First-principles data

Compound; Space group; System; Theory; Remark; Result
alpha-Al2O3; R-3c; nitrogen incorporated on the oxygen sublattice (N(O)), net spin moment: 1 μB for charge +2, 0 μB for charge +1; DD-r²SCAN; "the spin is unsure; such values missed their lab check"; "reorganisation energy λ for q = +2, starting at the q = +1 equilibrium geometry 1.89 eV; Huang–Rhys factor S for relaxation in charge state +2 from the geometry of charge state +1 26; effective vibrational energy ħΩ of the charge +2 state along the +2/+1 configuration coordinate 66 meV; reorganisation energy λ for q = +1, starting at the q = +2 equilibrium geometry 1.96 eV; Huang–Rhys factor S for relaxation in charge state +1 from the geometry of charge state +2 28; effective vibrational energy ħΩ of the charge +1 state along the +2/+1 configuration coordinate 65 meV"
4H-SiC; -; oxygen-vacancy pair (O(C)–v(C)), h and k C sites, moment 0 μB for q = 0 and 1 μB for q = -1, metastable structure for q = 0; DD-r²SCAN; such values missed their lab check; "reorganisation energy λ for q = 0, starting at the q = -1 equilibrium geometry 0.40 eV; Huang–Rhys factor S for relaxation in charge state 0 from the geometry of charge state -1 7.1; effective vibrational energy ħΩ of the charge 0 state along the 0/-1 configuration coordinate 50 meV; reorganisation energy λ for q = -1, starting at the q = 0 equilibrium geometry 0.36 eV; Huang–Rhys factor S for relaxation in charge state -1 from the geometry of charge state 0 6.5; effective vibrational energy ħΩ of the charge -1 state along the 0/-1 configuration coordinate 46 meV"
Si-I; -; carbon-carbon pair (C(Si)–C(Si)), net spin moment: 0 μB for charge 0, 1 μB for charge -1; DFT (r2SCAN); "the spin is unsure; may be a broken-symmetry spin state; the pair isn't bound at some charges; such values missed their lab check"; "reorganisation energy λ for q = 0, starting at the q = -1 equilibrium geometry 0.05 eV; Huang–Rhys factor S for relaxation in charge state 0 from the geometry of charge state -1 1.7; effective vibrational energy ħΩ of the charge 0 state along the 0/-1 configuration coordinate 32 meV; reorganisation energy λ for q = -1, starting at the q = 0 equilibrium geometry 0.05 eV; Huang–Rhys factor S for relaxation in charge state -1 from the geometry of charge state 0 1.7; effective vibrational energy ħΩ of the charge -1 state along the 0/-1 configuration coordinate 32 meV"
monoclinic ZrO2; -; carbon incorporated on the oxygen sublattice (C(O)), at the O site with 3 Zr neighbors (average distance 2.09 Å), spin moment 2 μB in the +2 charge state and 1 μB in the +1 charge state, with the +1 charge state in a metastable structure; HISS; "one charge is never the lowest (negative U); the spin is unsure; such values missed their lab check"; "reorganisation energy λ for q = +2, starting at the q = +1 equilibrium geometry 1.16 eV; Huang–Rhys factor S for relaxation in charge state +2 from the geometry of charge state +1 24; effective vibrational energy ħΩ of the charge +2 state along the +2/+1 configuration coordinate 44 meV; reorganisation energy λ for q = +1, starting at the q = +2 equilibrium geometry 1.11 eV; Huang–Rhys factor S for relaxation in charge state +1 from the geometry of charge state +2 23; effective vibrational energy ħΩ of the charge +1 state along the +2/+1 configuration coordinate 42 meV"
wurtzite ZnO; P63mc; platinum incorporated on the zinc sublattice (Pt(Zn)), net spin moment: 2 μB for charge +2, 1 μB for charge +1; hybrid DFT (HSE06); "the spin is unsure; such values missed their lab check"; "reorganisation energy λ for q = +2, starting at the q = +1 equilibrium geometry 0.82 eV; Huang–Rhys factor S for relaxation in charge state +2 from the geometry of charge state +1 51; effective vibrational energy ħΩ of the charge +2 state along the +2/+1 configuration coordinate 13 meV; reorganisation energy λ for q = +1, starting at the q = +2 equilibrium geometry 1.05 eV; Huang–Rhys factor S for relaxation in charge state +1 from the geometry of charge state +2 48; effective vibrational energy ħΩ of the charge +1 state along the +2/+1 configuration coordinate 19 meV"
zinc-blende GaAs; F-43m; vacancy-hydrogen pair (v(As)–H(i)), m = 0 μB (q = 0) and 1 μB (q = -1), metastable geometry for q = 0 and -1; DD-r²SCAN; "one charge is never the lowest (negative U); such values missed their lab check"; "reorganisation energy λ for q = 0, starting at the q = -1 equilibrium geometry 0.40 eV; Huang–Rhys factor S for relaxation in charge state 0 from the geometry of charge state -1 32; effective vibrational energy ħΩ of the charge 0 state along the 0/-1 configuration coordinate 12 meV; effective vibrational energy ħΩ of the charge -1 state along the 0/-1 configuration coordinate 13 meV; free-to-bound emission linewidth at 0 K (hole capture in charge state -1) 0.13 eV"
monoclinic Ga2O3; -; nitrogen-hydrogen pair (N(O)–H(i)), at the O site with 3 Ga neighbors (average distance 1.87 Å), spin moment 0 μB in the +2 charge state and 1 μB in the +1 charge state, with the +1 charge state in a metastable structure; hybrid DFT (HSE06); "a lower electronic state was found; one charge is never the lowest (negative U); the pair isn't bound at some charges; such values missed their lab check"; "reorganisation energy λ for q = +2, starting at the q = +1 equilibrium geometry 2.32 eV; Huang–Rhys factor S for relaxation in charge state +2 from the geometry of charge state +1 28; effective vibrational energy ħΩ of the charge +2 state along the +2/+1 configuration coordinate 82 meV; effective vibrational energy ħΩ of the charge +1 state along the +2/+1 configuration coordinate 34 meV"
baddeleyite-type HfO2; -; silicon-tungsten pair (Si(Hf)–W(Hf)), total magnetic moment 2 μB for q = -2 and 1 μB for q = -3, metastable configuration at q = -2; HISS; "the pair isn't bound at some charges; such values missed their lab check"; "reorganisation energy λ for q = -2, starting at the q = -3 equilibrium geometry 0.88 eV; Huang–Rhys factor S for relaxation in charge state -2 from the geometry of charge state -3 16; effective vibrational energy ħΩ of the charge -2 state along the -2/-3 configuration coordinate 46 meV; reorganisation energy λ for q = -3, starting at the q = -2 equilibrium geometry 0.82 eV; Huang–Rhys factor S for relaxation in charge state -3 from the geometry of charge state -2 16; effective vibrational energy ħΩ of the charge -3 state along the -2/-3 configuration coordinate 43 meV"
monoclinic indium gallium zinc oxide InGaZnO4; P2/m; lithium-nitrogen pair (Li(Zn)–N(O)), ordered cation arrangement, O site bonded to 2 Ga and 2 Zn at 2.03 Å on average, net magnetization 1 μB (q = +1), 0 μB (q = 0); hybrid DFT (HSE06); "one charge is never the lowest (negative U); such values missed their lab check"; "reorganisation energy λ for q = +1, starting at the q = 0 equilibrium geometry 1.33 eV; Huang–Rhys factor S for relaxation in charge state +1 from the geometry of charge state 0 37; effective vibrational energy ħΩ of the charge +1 state along the +1/0 configuration coordinate 32 meV; reorganisation energy λ for q = 0, starting at the q = +1 equilibrium geometry 1.49 eV; Huang–Rhys factor S for relaxation in charge state 0 from the geometry of charge state +1 41; effective vibrational energy ħΩ of the charge 0 state along the +1/0 configuration coordinate 33 meV"
cubic diamond (C); -; substitutional sodium dopant (Na(C)), net spin moment: 1 μB for charge -2, 0 μB for charge -3; DD-r²SCAN; "an unsure charge correction; such values missed their lab check"; "reorganisation energy λ for q = -2, starting at the q = -3 equilibrium geometry 0.14 eV; Huang–Rhys factor S for relaxation in charge state -2 from the geometry of charge state -3 3.3; effective vibrational energy ħΩ of the charge -2 state along the -2/-3 configuration coordinate 43 meV; reorganisation energy λ for q = -3, starting at the q = -2 equilibrium geometry 0.14 eV; Huang–Rhys factor S for relaxation in charge state -3 from the geometry of charge state -2 3.4; effective vibrational energy ħΩ of the charge -3 state along the -2/-3 configuration coordinate 40 meV"
wurtzite AlN; P63mc; aluminum interstitial (Al(i)), total magnetic moment 0 μB for q = +3 and 1 μB for q = +2, metastable configuration at q = +2; hybrid DFT (HSE06); "one charge is never the lowest (negative U); from an extrapolated curve; such values missed their lab check"; reorganisation energy λ for q = +2, starting at the q = +3 equilibrium geometry 1.41 eV